{"compound": "GeH4 adsorbed on F-terminated Si(100)-(2×1) with one F per dimer atom", "system": "coverage 0.85 per nm², intact", "method": "r2SCAN+rVV10", "remark": "not checked against measurements", "adsorption energy (negative if bound) [eV]": -0.24}
{"compound": "ordered Hf0.5Zr0.5O2", "space_group": "Pc, #7", "system": "H(i)-O(i) associate, polar orthorhombic phase, Hf and Zr in alternate (001) planes, charge -3", "method": "DFT (r2SCAN)", "remark": "such values missed their lab check", "initial-state O 1s binding-energy shift from the perfect crystal (one atom 2.9 Å from the defect's centre) [eV]": -0.71, "initial-state O 1s binding-energy shift from the perfect crystal (one atom 3.2 Å from the defect's centre) [eV]": -0.61, "initial-state O 1s binding-energy shift from the perfect crystal (one atom 3.5 Å from the defect's centre, the lower in value of 2 sorts there) [eV]": -0.56, "initial-state O 1s binding-energy shift from the perfect crystal (one atom 3.5 Å from the defect's centre, the higher in value of 2 sorts there) [eV]": -0.20, "initial-state O 1s binding-energy shift from the perfect crystal (one atom 3.7 Å from the defect's centre) [eV]": -0.36, "initial-state O 1s binding-energy shift from the perfect crystal (one atom 3.9 Å from the defect's centre) [eV]": -0.38}